- KSc$_{2}$NbO$_{6}$ (R3): DFT (r2SCAN) formation enthalpy -3.22 eV per atom